Calculated properties

r2SCAN ΔSCF on r2SCAN+rVV10 geometries predicts that a C atom (bonded to H, O and 2 C) of intact adsorbed AlMe2(OiPr) on clean (0001) surface of α-quartz SiO₂, reconstructed into siloxane bridges (adsorbed at an areal density of 0.70/nm²) (remark: its lab check passed, but had no case like this) has a binding energy Eb of the carbon 1s level with respect to the vacuum level of the surface without adsorbates (calibrated to one measured line) of 292.25 eV.